Calculated properties

| Crystal | Space group | Method | Result |
|---|---|---|---|
| Ba4HgI5 | Immm | r2SCAN+rVV10 | electric field gradient Vzz at Hg -3.64 ×10²¹ V/m²; Hg quadrupolar asymmetry parameter ηQ 0.40; absolute value of the nuclear quadrupole coupling constant of mercury 34.0 MHz; highest Hg NQR frequency 17.5 MHz |
| La2PdPt2 | Immm | DFT-r2SCAN | electric field gradient Vzz at Pt 38.2 ×10²¹ V/m²; Pt quadrupolar asymmetry parameter ηQ 0.39 |
| CaEu2IrO6 | P21/c | DFT-r2SCAN | electric field gradient Vzz at Ir -10.9 ×10²¹ V/m²; Ir quadrupolar asymmetry parameter ηQ 0.36 |
| Hf5Mn4Ir | P4/mmm | DFT-r2SCAN | electric field gradient Vzz at Ir -17.8 ×10²¹ V/m²; Ir quadrupolar asymmetry parameter ηQ 0.00; absolute value of the nuclear quadrupole coupling constant of iridium 352 MHz; highest Ir NQR frequency 176 MHz |
| VFePt2 | P4/mmm | DFT-r2SCAN | electric field gradient Vzz at Pt 3.08 ×10²¹ V/m²; Pt quadrupolar asymmetry parameter ηQ 0.00 |
| CsCeHgTe3 | Cmcm | r2SCAN+rVV10 | electric field gradient Vzz at Hg -14.4 ×10²¹ V/m²; Hg quadrupolar asymmetry parameter ηQ 0.35 |
| Y3Pt2 | P-3m1 | DFT-r2SCAN | electric field gradient Vzz at Pt 0.97 ×10²¹ V/m²; Pt quadrupolar asymmetry parameter ηQ 0.00 |
| HfNb2Au6 | R-3m | DFT-r2SCAN | electric field gradient Vzz at Hf 2.09 ×10²¹ V/m²; Hf quadrupolar asymmetry parameter ηQ 0.00; absolute value of the nuclear quadrupole coupling constant of hafnium 170 MHz; highest Hf NQR frequency 36.5 MHz; electric field gradient Vzz at Nb 0.82 ×10²¹ V/m² |
| LaPd8Pt4 | I4/mmm | DFT-r2SCAN | electric field gradient Vzz at Pt 5.38 ×10²¹ V/m²; Pt quadrupolar asymmetry parameter ηQ 0.13 |
| Cs4AuI3 | Cmmm | r2SCAN+rVV10 | electric field gradient Vzz at Au -0.59 ×10²¹ V/m²; Au quadrupolar asymmetry parameter ηQ 0.85; absolute value of the nuclear quadrupole coupling constant of gold 7.85 MHz; highest Au NQR frequency 4.37 MHz |
| Y2IrSi | Amm2 | DFT-r2SCAN | electric field gradient Vzz at Ir 20.0 ×10²¹ V/m²; Ir quadrupolar asymmetry parameter ηQ 0.73; absolute value of the nuclear quadrupole coupling constant of iridium 395 MHz; highest Ir NQR frequency 214 MHz; Si quadrupolar asymmetry parameter ηQ 0.26 |
| IrO3 | R-3c | DFT-r2SCAN | electric field gradient Vzz at Ir 12.3 ×10²¹ V/m²; Ir quadrupolar asymmetry parameter ηQ 0.00; absolute value of the nuclear quadrupole coupling constant of iridium 242 MHz; highest Ir NQR frequency 121 MHz |
| Rb3HgCl5 | I4/mcm | r2SCAN+rVV10 | electric field gradient Vzz at Hg -6.64 ×10²¹ V/m²; Hg quadrupolar asymmetry parameter ηQ 0.00; absolute value of the nuclear quadrupole coupling constant of mercury 62.1 MHz; highest Hg NQR frequency 31.0 MHz |
| Pt2AlSn | P21/m | DFT-r2SCAN | electric field gradient Vzz at Pt -24.1 ×10²¹ V/m²; Pt quadrupolar asymmetry parameter ηQ 0.21 |
| Sc4IrGa3 | P4/mmm | DFT-r2SCAN | electric field gradient Vzz at Ir -6.41 ×10²¹ V/m²; Ir quadrupolar asymmetry parameter ηQ 0.00; absolute value of the nuclear quadrupole coupling constant of iridium 126 MHz; highest Ir NQR frequency 63.2 MHz |
| MgTiPt2 | P4/mmm | DFT-r2SCAN | electric field gradient Vzz at Pt 6.92 ×10²¹ V/m²; Pt quadrupolar asymmetry parameter ηQ 0.00 |